Simulation summary

Ga₄Au₂Sc₃ (C2/m, monoclinic) by r2SCAN → lattice parameter a 10.12 Å, unit-cell edge length b 4.377 Å, c lattice constant 8.155 Å
Ta3Nb4 (I4/mmm), W substituting for Ta (site 1 of 2), 1 in 15 by r2SCAN → lattice parameter a 3.300 Å, c lattice constant 23.09 Å, average nearest-neighbor distance at the 8-coordinate dopant site 2.815 Å, lattice volume change on a per-atom basis -0.411 %
Al₃In₂RhY₃ (P31m, trigonal), Si_Al center, 1 in 9 by r2SCAN → lattice parameter a 7.157 Å, c lattice constant 4.393 Å, average nearest-neighbor distance at the 6-coordinate dopant site 2.747 Å, lattice volume change on a per-atom basis -0.669 %
Ru₂TiSi, film, in (110) orientation,, about 15 Å thick by PBEsol → lattice parameter a 4.198 Å, unit-cell edge length b 5.937 Å, mean distance to the closest neighbouring atom 2.535 Å, thickness excluding van der Waals radii 12.72 Å
MoNb₂Zr₃N₆ (P6̄m2, hexagonal) by r2SCAN → lattice parameter a 3.041 Å, c lattice constant 16.74 Å
Al₂Co₃Mo₃ (R32, rhombohedral), Cu_Al center, 1 in 8 by r2SCAN → lattice parameter a 6.939 Å, c lattice constant 7.569 Å, average nearest-neighbor distance at the 13-coordinate dopant site 2.693 Å, lattice volume change on a per-atom basis -0.604 %
SnTaHfSe₆ (Cm, monoclinic) by rVV10 → lattice parameter a 13.97 Å, unit-cell edge length b 3.744 Å, c lattice constant 9.074 Å
Hf₅YN₆ (C2/m, monoclinic) by r2SCAN → lattice parameter a 5.604 Å, unit-cell edge length b 9.701 Å, c lattice constant 5.613 Å, mass density 12.30 g/cm³, mean distance to the closest neighbouring atom 2.244 Å, lattice angle β of the conventional cell 109.5 degrees
cubic TiS2 (Fd-3m), Se substituting for S, 12.5% Se by r2SCAN → lattice parameter a 9.877 Å, average nearest-neighbor distance at the 3-coordinate dopant site 2.564 Å, lattice volume change on a per-atom basis 1.967 %
Al₅Ni₃Pt₂ (P2/m, monoclinic) by r2SCAN → lattice parameter a 6.513 Å, unit-cell edge length b 2.996 Å, c lattice constant 6.575 Å, mass density 9.076 g/cm³, mean distance to the closest neighbouring atom 2.516 Å, lattice angle β of the conventional cell 90.85 degrees
In₂Zn₃Ge₃N₈ (Pm, monoclinic), C_N center (site 2 of 8), 1 in 16 by r2SCAN → lattice parameter a 5.764 Å, unit-cell edge length b 3.223 Å, c lattice constant 10.74 Å, average nearest-neighbor distance at the 4-coordinate dopant site 1.988 Å, lattice volume change on a per-atom basis 0.188 %
W2FeB2 (P4/mbm), C substituting for B, 1 in 12 by r2SCAN → lattice parameter a 5.746 Å, c lattice constant 3.150 Å, avg. dopant–NN distance 1.779 Å, lattice volume change on a per-atom basis -0.442 %
Ga₃In₄As₄Sb₃ (Cm, monoclinic) by r2SCAN → lattice parameter a 7.497 Å, unit-cell edge length b 4.328 Å, c lattice constant 24.96 Å
Ga₃InAg₃ (P6₃/mmc, hexagonal) by r2SCAN → lattice parameter a 8.138 Å, c lattice constant 4.785 Å, mass density 7.836 g/cm³, mean distance to the closest neighbouring atom 2.723 Å, minimum nearest-neighbour distance 2.690 Å
Ag₂BeGeS₄ (I4̄, tetragonal) by HSE06 → lattice parameter a 5.674 Å, c lattice constant 9.878 Å
Sr2SeH2 (C2/m) by HSE06 → lattice parameter a 3.962 Å, c lattice constant 12.91 Å, mass density 4.199 g/cm³, mean distance to the closest neighbouring atom 2.624 Å, average distance between Se and its 20 nearest neighbours 3.636 Å